H4FeO2Cl2 (space group #12)
functional: r²SCAN
maximum local spin moment: 3.661 μ_B

MnAlO2Cl2 (space group #25)
functional: LDA+U
maximum local spin moment: 3.923 μ_B